{"compound": "Ag4 Ni7", "space_group": "#12", "method": "r2SCAN meta-GGA", "crystallographic density D_x [g/cm3]": 9.777, "nearest-neighbor distance averaged over all atoms [angstrom]": 2.490, "lattice constant a [angstrom]": 17.04, "cell length b [angstrom]": 2.658, "cell parameter along the c axis [angstrom]": 6.712, "angle between the a and c axes of the conventional cell [degrees]": 109.7}